Computed values

Rh (R-3m) by r2SCAN+SOC → density of states N(E) averaged over approximately E_F ± 0.2 eV 1.488 states/eV per atom, energy relative to fcc 31.43 meV atom⁻¹